DFT results

monoclinic Al2O3 (alumina) (C2/m) by GW (G0W0@PBEsol) → theoretical band gap Eg 7.24 eV [experiment: Al2O3 (α (sapphire), R-3c): band gap = 8.8 eV]
rhombohedral Li4CdN2 (R-3m) by HSE → theoretical band gap Eg 1.42 eV
trigonal Sn4GeS4Se6 (P3m1) by GW (G0W0@r²SCAN) → theoretical band gap Eg 0.79 eV
TaS2IBr (P-1) by rev-vdW-DF2 → theoretical band gap Eg 1.38 eV
orthorhombic Sr2ZnBi2 (Cmc21) by evGW0@r²SCAN → theoretical band gap Eg 0.35 eV
hexagonal HfTe (P-6m2), at a pressure of 4 GPa by HSE12s → theoretical band gap Eg 0.00 eV
orthorhombic Ag2CuAl3 (Cmmm) by HSE → theoretical band gap Eg 0.00 eV
SiSn (P-6m2), -1% biaxial strain in the (0001) plane by HSE → theoretical band gap Eg 0.72 eV